crystal  symmetry  functional  remark  result
Na3TmSi2O7  P63  r2SCAN meta-GGA  -  n(Tm 5d) per atom summed over filled states 1.2; occupied Tm 5d band center relative to the valence band maximum -2.55 eV; n(Si 3p) per atom summed over filled states 0.9; occupied Si 3p band center relative to the valence band maximum -3.51 eV; n(O 2p) per atom summed over filled states 5.2; occupied O 2p band center relative to the valence band maximum -1.94 eV
PrAu2Al2  P4/nmm  r2SCAN meta-GGA  metallic, and in good metals electrons carry most of the heat  Pugh's ratio B/G 2.43; longitudinal sound velocity 4.16 km s⁻¹; transverse sound velocity 2.15 km s⁻¹; average speed of sound 2.40 km s⁻¹; Θ_D 262 K; κ_ph,min 0.63 W/(m·K)
Y2AsSe  I41/amd  r2SCAN meta-GGA  -  CIELAB lightness L* 50; CIE a* -10; CIE b* -12; C* 16
Ca2SiS4  P21  r2SCAN meta-GGA  -  electron DOS mass m_de 0.85 m_0; effective conduction band density of states (300 K) 2e+19 per cm³; energy distance from the lowest conduction band to the next 0.45 eV; effective mass of a hole (m*_h) 1.8 m_0; density of states effective mass of holes 3.1 m_0; N_v at 300 K 1.3e+20 per cm³